Computed values

With r2SCAN+rVV10, we obtain for a bilayer of GaSe-type In2SSe (Se-In-In-S from the bottom) on InSe midway between AbbA BccB and AbbA CaaC stacking (sites lettered from the bottom, anions in capitals, strained to a common lattice) (remark: not checked against measurements) an E − E(AbbA BccB) of 17.53 meV per unit cell, an interlayer gap Δz between the interfacial atomic planes of 3.272 Å and an electrostatic potential jump from the vacuum below to the vacuum above of -174.8 mV.